When BAs (F-43m) with Mg on 3.12% of the B sites (1.1×10²¹ cm⁻³) (periodic array of neutral dopants, at the undoped r2SCAN lattice, no spin-orbit coupling) is calculated with TASK on r2SCAN geometries (remark: the same calculation in HSE06 missed its lab check; the mass is rough, as the band is strongly mixed), the optical effective mass of the holes is 0.357 m_e and the unscreened plasma energy is 2.10 eV. When the reaction NiCp2* → Ni(Cp)* + (Cp)* on Ni/Si-terminated NiSi(111) precovered with 7.8 Ni per nm² (periodic surface cell of 1.54 square nanometres) is calculated with rev-vdW-DF2 (remark: this method missed its lab check on clean surfaces' barriers; an adsorbate's ring lies on the surface, and has nearly left its metal), the activation barrier from the adsorbed reactant is 0.05 eV. We ran HSE06 hybrid DFT on an In atom (bonded to 5 O at 2.00 to 2.36 Å; 2.2 Å from the defect's centre; 0.2 Å into the amorphous Al2O3 from the interface) at an O vacancy (charge +2; 1.1 Å into the amorphous In3GaZn2O8 from the interface) in a stack of amorphous Al2O3 on amorphous In3GaZn2O8 (remark: one small model of the interface; includes a wider rearrangement of the stack) and found that its intrinsic-atomic-orbital (IAO) charge of In (ground state) is 1.25 e. When Au migration by the vacancy mechanism in MoC (space group P-6m2) (on Mo's site, paired with a vacancy of Mo) is calculated with PBEsol on r2SCAN geometries (remark: the same calculation in r2SCAN missed its lab check), the activation energy of diffusion at a fixed vacancy concentration is 2.64 eV.